Computed values

compound; method; remark; thermochemical threshold at 0 K [eV]
gas-phase dissociative electron attachment e⁻ + Sb(OH)(OiPr)2 → Sb(OiPr)2 + OH⁻; B2GP-PLYP-D3(BJ)//ωB97X-D3(BJ); not checked against measurements; 2.08
the gas-phase dissociative ionization e⁻ + TeH(NiPr2) → Te(NiPr2) + H⁺ + 2 e⁻; CCSD(T)//ωB97X-D3(BJ); not checked against measurements; 16.04
gas-phase dissociative ionization e⁻ + TaCl3(NMe2) → TaCl3 + NMe2⁺ (rearranged) + 2 e⁻; r²SCAN-D4//ωB97X-D3(BJ); "not checked against measurements; a ground state's spin is unsure"; 9.67
gas-phase dissociative electron attachment e⁻ + SeCl(NEt2) → SeCl⁻ + NEt2; B2GP-PLYP-D3(BJ)//ωB97X-D3(BJ); not checked against measurements; -0.02